Calculated properties

[r²SCAN] BaFeN2 (space group Cmce): formation energy per atom = -0.58 eV per atom